Simulation summary

gas-phase reaction Zr(OtBu)4 + NH3 → Zr(NH2)(OtBu)3 + tBuOH by transition-state theory on PBE0-D3(BJ) (remark: not checked against measurements; the saddle lies below the separated products; the barrier from the reactants' complex may be much higher) -> log10 k_eff (s⁻¹) per molecule at 100 Pa co-reactant pressure and 400 °C -2.5
alpha-quartz SiO2 [P3221], Pb on Si's site, charge -1, spin 1/2, about C1 symmetry, nucleus: O with 1 Si at 1.58 Å and 1 Pb at 2.10 Å, 2.1 Å from the atom with the most spin by DD-PBE0 on HSE06 geometries -> ¹⁷O Fermi contact term -78.4 MHz, axial component of the ¹⁷O hyperfine tensor, (A∥ − A_iso)/2 -17.6 MHz, ¹⁷O NQCC -4.11 MHz, spin density integrated over the atom's Voronoi cell 0.100 electrons
(001) surface of aminated monoclinic HfO₂ with bridge-bonded NH₂ (3.8 nm⁻²) and bridge-bonded OH (3.8 nm⁻²), recoil ejection of H from the surface, H knocked outward at 0° to the surface normal, no atom higher, 1 H-N bond to the substrate, 1.06 nm² supercell at 0 K by r2SCAN molecular dynamics (remark: not checked against measurements; from the kinematics of one elastic head-on hit from behind, so not a sputtering threshold) -> minimum He projectile energy E_min for the threshold recoil 8.42 eV, minimum Ne projectile energy E_min for the threshold recoil 29.9 eV, minimum Ar projectile energy E_min for the threshold recoil 56.4 eV, minimum Kr projectile energy E_min for the threshold recoil 115 eV, minimum Xe projectile energy E_min for the threshold recoil 179 eV, min. e-beam energy for threshold recoil 2.48 keV
β-Si3N4(0001) with 6.0 NH2 and 6.0 NH per nm², N atom (in Cl2H3N2Si; bonded to H, N and Si) of the adsorbed product of the step N-SiCl3* + N2H4 → N-SiCl2(NHNH2)* + HCl (earlier: SiCl4 binds at N-H and loses Cl as HCl), coverage 0.67 per nm² by HSE06 ΔSCF on r2SCAN+rVV10 geometries (remark: its lab check passed, but had no case like this; the product may have lower forms) -> N 1s binding energy (referenced to the vacuum level of the adsorbate-free surface, calibrated to one measured line) 404.00 eV, ΔBE(N 1s) vs. the substrate peak 3.56 eV
perovskite KTaO3, (110) film at -2% biaxial strain, space group Cmmm, pseudocubic axes a ≤ b, single domain at 0 K and fixed strain by DFT-LDA (remark: the same calculation in r2SCAN+rVV10 missed its lab check; a very soft mode makes the permittivity uncertain normal to the film; functionals disagree on whether it's polar; the soft mode is very sensitive to the pseudopotentials) -> directionally averaged static relative permittivity εr 481, out-of-plane static κ 1110, zero-frequency relative permittivity along a 700, b-axis static dielectric constant 700, static permittivity εc 48.1
a shorted capacitor of polar (Pca21) Hf0.5Zr0.5O2 (001) between Ti-ended TiN(111) electrodes, 8 cation planes thick, ordered alloy, rock-salt TiN strained to fit the film, abrupt single-domain model, polarization counted from cubic fluorite, with Al in place of the metal of the electrode's first plane at its top interface, polarized toward the top interface by HSE06 band edges on the r2SCAN+rVV10 line-up (remark: this method missed its lab check; electrons in the film probably pin an interface's barrier; the film became distorted at an interface) -> electron barrier height for polarization directed away from the interface 1.41 eV, electron injection barrier at the electrode to which the polarization points 0.69 eV, hole barrier Φh at the interface with negative bound polarization charge 4.35 eV, hole Schottky barrier height with polarization pointing toward the interface 5.07 eV
low-density amorphous InGaZnO₄ (5.24 g/cm³), O atom (of those within 4 Å) whose 1s level changes most at an O vacancy (charge 0) by LAK with a full core hole on r2SCAN geometries (remark: such values missed their lab check; a learned potential made the glass; some sites aren't minima in HSE06; some sites include a lasting rearrangement of the glass) -> mean E_onset at the O K edge (5 sites bonded to 1 In + 2 Ga, threshold 0.25 Mb, broadening 1 eV, calibrated to expt. ZnO peak) 531.85 eV, mean O K-edge NEXAFS onset of the 8 sites having 1 In, 1 Ga and 1 Zn as bonded neighbours (threshold of 0.25 Mb, spectra broadened by 1 eV and calibrated to the experimental peak of ZnO) 531.40 eV, E_centroid (O K-edge XAS, 528–548 eV, 1 eV broadening, calibrated to expt. ZnO peak, avg. of 33 sites) 538.50 eV, O K-edge XANES centroid energy (min. of 33 sites, range 528–548 eV, broadening 1 eV, calibrated to the expt. ZnO peak) 538.03 eV, normalized first moment of the O K-edge XAS over 528–548 eV (1 eV broadening, energy axis aligned to the experimental ZnO peak, highest of 33 sites) 538.87 eV, 1σ of the O K-edge XANES centroid (N = 33 sites) 0.24 eV
the first transition state in the aqueous cleavage of the Si-H bond of Si(SiH3)2(OH)-H (a cluster model of silicon) by HF with H3O⁺, 3 further explicit waters, etchant at 1 mol/L, its parts already together, associative path; at this point: Si-F forms and 2 H transfers by ωB97M-V/SMD//B3LYP-D4 -> WBI(Si–H_leaving) 0.93, central Si atomic charge (IAO) 0.59 e, partial charge on the leaving hydrogen from intrinsic atomic orbital analysis -0.13 e, bond order (Wiberg) of the nascent Si–F bond 0.15